When the (100) surface of VPt2Pd6 in Fmmm (3.8 Å film) is calculated with r2SCAN+SOC (remark: doubtful), the density of states within about 0.2 eV of the Fermi level is 0.879 states/eV per atom. When the (101) surface of CoRhTi$_{4}$ in No. 123 (11.4 Å film) is calculated with r2SCAN+rVV10, the net moment is 0.15 μB per atom. We ran DFT (PBEsol) on Sn$_{2}$Ge$_{2}$Si$_{3}$C in No. 6 and found that its volume is 21.5 Å³ per atom. When the (010) surface of MgCd5Te6 in Cm (20.6 Å film) is calculated with DFT (r2SCAN), the theoretical smallest direct gap is 1.731 eV. We ran DFT (r2SCAN) on In$_{3}$RhCa$_{2}$ in No. 194 and found that its density of states within about 0.4 eV of the Fermi level is 0.480 states/eV per atom. When neutral O in an interstitial position in calcium subnitride in No. 166 (36-atom cell, N-rich) is calculated with DFT (PBEsol), the defect formation energy is -4.63 eV. When P substituting for Te in Sn2AsTe in R-3m (1 in 7) is calculated with DFT (r2SCAN), the lattice constant a is 4.204 Å, the lattice constant c is 21.03 Å, the mean distance from the doped site to its 6 nearest neighbours is 2.880 Å and the change in volume per atom is -2.533 %. When Ba2Sr8Mg in P4/mmm is calculated with rev-vdW-DF2, the density of states within about 0.4 eV of the Fermi level is 1.378 states/eV per atom. When MoWGe$_{2}$Si$_{2}$ in No. 38 is calculated with MVS, the density of states within about 0.4 eV of the Fermi level is 0.135 states/eV per atom. When Hf$_{2}$CuLaN$_{4}$ in No. 63 is calculated with hybrid DFT (HSE06), the theoretical band gap is 1.09 eV. When Ga$_{4}$Mn$_{5}$V in No. 123 is calculated with PET-OMat-S (machine-learned potential), the lowest optical phonon at the zone centre (negative if imaginary) is 61.42 cm⁻¹. When Zn-site Ga in InZnPS in No. 160 (1 in 7) is calculated with r2SCAN50, the theoretical gap between filled and empty levels is 2.499 eV, the net spin moment of the cell is 1 μB and the largest spin moment on one atom is 0.313 μB. We ran hybrid DFT (HSE06) on a neutral Pt-on-W antisite in W2RuPt in I4/mmm (32-atom cell, from the pure elements) (remark: doubtful: it includes the strain energy of another functional's geometry) and found that its defect formation energy is 0.18 eV. When Y substituting for Sc (10-fold site) in Sc2PdZn5 in P21/m (1 in 8) is calculated with DFT (PBEsol), the density of states within about 0.4 eV of the Fermi level is 0.461 states/eV per atom. We ran rVV10 on a sheet of Sc2Bi2Sb2Te9 in Cm (2 layers) and found that its mean electron mass is 0.75 electron masses. We ran DFT (PBEsol) on Co4Al in C2/m and found that its net moment is 1.11 μB per atom.